Computed values

With r2SCAN+rVV10, we obtain for Cs2OsO3 [P6_3/mmc] a minimum osmium–oxygen bond distance d_min of 1.78 Å and a minimum cesium–oxygen bond distance d_min of 2.96 Å.
With DFT (r2SCAN), we obtain for LaPt4Cu [P-6m2] a K_0 of 179 GPa.